Simulation summary

r²SCAN run on Hf₃Rh₅ [#55] finished: ΔHf = -0.9 eV atom⁻¹